DFT results

At the r2SCAN meta-GGA level, wurtz-stannite Cu₂MgSiSe₄ shows a rms displacement along one axis (Se, 0 K) of 4.3 pm and a rms displacement along one axis (Se, 300 K) of 10.1 pm.

At the r²SCAN+U level, ZnMn₂O₆ in P3̄1m, trigonal (absolute temperature 300 K) shows a frequency below which heat is carried (50%) of 87 cm-1 and a frequency below which heat is carried (90%) of 231 cm-1.